[r2SCAN] ZnMg₅ (P4/mmm), (100) facet, outermost layer half a layer of Mg₂Zn, subsurface 3 Mg: displacement of surface magnesium atoms away from the middle of the slab = -0.11 Å, displacement of surface zinc atoms away from the middle of the slab = -0.37 Å